WNbTe₄, free-standing 2D crystal, both in-plane lattice constants changed by +2% by r²SCAN (remark: doubtful) => energy relative to the unstrained cell 8.708 meV/atom
PbMg$_2$I$_6$ in R3m, uniaxial [0001] strain of -2.4% by PET-MAD-S 1.6+D3(BJ) (machine-learned potential) => energy relative to the unstrained cell 1.303 meV/atom, uniaxial stress, positive in tension -0.498 GPa
Bi$_4$P$_2$Te$_5$Se in P3m1, (10$\bar{1}$0) biaxial strain, ε = -2% by MACE-MPA-0 (machine-learned potential) => energy relative to the unstrained cell 0.285 meV/atom, mean in-plane stress, positive in tension -0.537 GPa
Y$_2$ZrO$_5$ in C2/c, under biaxial strain of +2.25% in the (001) plane, other dimensions fixed by PBE => energy relative to the unstrained cell 15.63 meV/atom, mean in-plane stress, positive in tension 7.274 GPa
Sc2AlN3 in P-3m1, +2% uniaxial strain along [11-20], other dimensions held by r²SCAN => energy relative to the unstrained cell 5.693 meV/atom, uniaxial stress, positive in tension 8.631 GPa
Al3GaSb4 in P-43m, +1% biaxial strain in the (001) plane by PBE => energy relative to the unstrained cell 1.494 meV/atom, mean in-plane stress, positive in tension 0.775 GPa
Pt$_3$NiSi$_4$ in Pm, under biaxial strain of +2% in the (001) plane, other dimensions fixed by PET-MAD-S 1.6 (machine-learned potential) => energy relative to the unstrained cell 12.78 meV/atom, mean in-plane stress, positive in tension 6.839 GPa
FeRu in P4/nmm, (001) biaxial strain, ε = +1.5% by MACE-MPA-0 (machine-learned potential) => energy relative to the unstrained cell 4.233 meV/atom, mean in-plane stress, positive in tension 3.490 GPa
Sn$_3$CGe$_2$ in I$\bar{4}$m2, uniaxial [110] strain of +4.5% by PET-OMAD-S (machine-learned potential) => energy relative to the unstrained cell 9.193 meV/atom, uniaxial stress, positive in tension 2.910 GPa
willemite-II Si$_3$N$_4$, +3.38% shear deformation between [001] and [110] by GFN1-xTB (tight binding) => energy relative to the unstrained cell 4.848 meV/atom, shear stress 4.417 GPa
InBN2 in Cm, +3% uniaxial strain along [010], other dimensions held by PBEsol => energy relative to the unstrained cell 15.21 meV/atom, uniaxial stress, positive in tension 14.22 GPa
Ge$_3$Si in R$\bar{3}$m, (0001) biaxial strain, ε = +3% by Tersoff (force field) => energy relative to the unstrained cell 22.38 meV/atom, mean in-plane stress, positive in tension 5.185 GPa
CdZnIn$_4$O$_8$ in F$\bar{4}$3m, (110) biaxial strain, ε = +1% by MACE-MPA-0 (machine-learned potential) => energy relative to the unstrained cell 1.868 meV/atom, mean in-plane stress, positive in tension 2.127 GPa
cuprostibite (Cu$_2$Sb), under biaxial strain of +1.5% in the (001) plane, other dimensions fixed by PET-OMAD-S (machine-learned potential) => energy relative to the unstrained cell 4.198 meV/atom, mean in-plane stress, positive in tension 2.725 GPa
Zn$_6$GaAl$_3$O$_{12}$ in Cm, uniaxial [001] strain of +2% by MACE-MPA-0 (machine-learned potential) => energy relative to the unstrained cell 1.636 meV/atom, uniaxial stress, positive in tension 2.362 GPa
Ba$_2$LaTaO$_6$ in C2/m, (001) biaxial strain, ε = +1% by PW91 => energy relative to the unstrained cell 1.602 meV/atom, mean in-plane stress, positive in tension 1.584 GPa
Ni$_8$Ge$_5$Si$_3$ in Pm, +4.5% shear deformation between [100] and [010] by SevenNet-0 (machine-learned potential) => energy relative to the unstrained cell 5.258 meV/atom, shear stress 2.918 GPa
Ti4AlN3 in P63/mmc, +3% uniaxial strain along [0001] by PET-MAD-S 1.6+D3(BJ) (machine-learned potential) => energy relative to the unstrained cell 9.353 meV/atom, uniaxial stress, positive in tension 8.957 GPa
Sc2GeSiO7 in Cm, +2.4% biaxial strain in the (010) plane by PET-OMAD-S (machine-learned potential) => energy relative to the unstrained cell 9.379 meV/atom, mean in-plane stress, positive in tension 5.324 GPa
orthorhombic BaTiO$_3$, (001) biaxial strain, ε = +1.2% by LDA => energy relative to the unstrained cell 4.154 meV/atom, mean in-plane stress, positive in tension 4.412 GPa
SiGe in Ama2, uniaxial [100] strain of -1.6% by GFN1-xTB (tight binding) => energy relative to the unstrained cell 2.110 meV/atom, uniaxial stress, positive in tension -1.830 GPa
Hf$_2$ZrTiO$_8$ in Cm, uniaxial [001] strain of +3% by PET-OMat-S (machine-learned potential) => energy relative to the unstrained cell 9.141 meV/atom, uniaxial stress, positive in tension 6.953 GPa
Cs$_2$SnGeI$_6$ in P4/m, under uniaxial strain of -3% in the [001] direction, other dimensions fixed by PBE (remark: doubtful) => energy relative to the unstrained cell 5.143 meV/atom
Au$_5$Ga in R32, (11$\bar{2}$0) biaxial strain, ε = -1% by MACE-MPA-0 (machine-learned potential) => energy relative to the unstrained cell 0.390 meV/atom, mean in-plane stress, positive in tension -0.372 GPa
hawleyite (CdS), uniaxial [111] strain of +2% by Stillinger-Weber (force field) => energy relative to the unstrained cell 3.403 meV/atom, uniaxial stress, positive in tension 2.192 GPa
InGa5As5Sb in P3m1, +2.4% biaxial strain in the (0001) plane by LDA => energy relative to the unstrained cell 11.42 meV/atom, mean in-plane stress, positive in tension 3.185 GPa
Ni$_2$Cu$_3$ in C2/m, under biaxial strain of -4.5% in the (001) plane, other dimensions fixed by PET-OMAD-S (machine-learned potential) => energy relative to the unstrained cell 65.72 meV/atom, mean in-plane stress, positive in tension -24.34 GPa
PbSnP$_2$ in R3m, under biaxial strain of +4.5% in the (0001) plane, other dimensions fixed by r2SCAN+D3(BJ) => energy relative to the unstrained cell 35.48 meV/atom, mean in-plane stress, positive in tension 3.824 GPa
α-GaPO$_4$, (0001) biaxial strain, ε = +1% by PBE => energy relative to the unstrained cell 0.285 meV/atom, mean in-plane stress, positive in tension 0.663 GPa
Ga$_2$AlP$_3$ in Imm2, +4.5% shear deformation between [001] and [100] by LDA => energy relative to the unstrained cell 8.374 meV/atom, shear stress 2.981 GPa
TiSiC$_2$ in P3m1, under biaxial strain of +2.4% in the (0001) plane, other dimensions fixed by PET-OMAD-S (machine-learned potential) => energy relative to the unstrained cell 16.75 meV/atom, mean in-plane stress, positive in tension 9.298 GPa
MoReS3Se, sheet, +1.5% uniaxial strain along a shortest lattice vector, other dimensions held by PET-OMat-S (machine-learned potential) => energy relative to the unstrained cell 1.939 meV/atom, uniaxial stress, positive in tension 1.357 N/m